First-principles data

CoMn5O12 (C2/m) by r2SCAN+U+rVV10 → highest phonon frequency 696 cm-1, highest longitudinal phonon frequency at gamma 696 cm-1, mean phonon frequency 448 cm-1, Debye temperature of the mean phonon frequency 859 K, widest phonon gap 11 cm-1, zero point energy 83.3 meV/atom
BiNiB3O7 (Aem2, orthorhombic) by HSE06 hybrid DFT → electronic permittivity 3.91, refractive index 1.98, birefringence 0.050, reflectance below the gap 0.108, electronic polarisability 13.0 Å³ per formula unit